Compound & Method & Remark & Thermochemical reaction threshold ΔE(0 K) [eV] \\
\hline
SiClI$_2$⁺ + F + 2e⁻ channel in electron ionization of gaseous SiFClI$_2$ & r²SCAN-D4//ωB97X-D3(BJ) & not checked against measurements & 13.61 \\